Calculated properties

[r2SCAN] hexagonal Ru7B3 [P6_3mc]: ω_log (r2SCAN) = 19.4 meV, λL (clean limit, r2SCAN) = 101 nm, r2SCAN superconducting coherence length in the clean limit = 10 nm, superconducting gap variation over the Fermi surface (r2SCAN) = 13 %, electron–phonon coupling constant times mean square phonon energy in r2SCAN = 595 meV²
[r2SCAN] orthorhombic NbV2C [Cmcm]: ω_log (r2SCAN) = 31.1 meV, electron–phonon coupling constant times mean square phonon energy in r2SCAN = 318 meV²
[r2SCAN] hexagonal MoBeB [P6_3/mmc]: ω_log (r2SCAN) = 32.2 meV, electron–phonon coupling constant times mean square phonon energy in r2SCAN = 587 meV²
[r2SCAN] cubic Sc3Ni20P6 [Fm-3m]: ω_log (r2SCAN) = 15.9 meV, electron–phonon coupling constant times mean square phonon energy in r2SCAN = 145 meV²
[r2SCAN] orthorhombic NbPS [Immm]: ω_log (r2SCAN) = 19.5 meV, λL (clean limit, r2SCAN) = 91 nm, r2SCAN superconducting coherence length in the clean limit = 80 nm, superconducting gap variation over the Fermi surface (r2SCAN) = 131 %, electron–phonon coupling constant times mean square phonon energy in r2SCAN = 388 meV²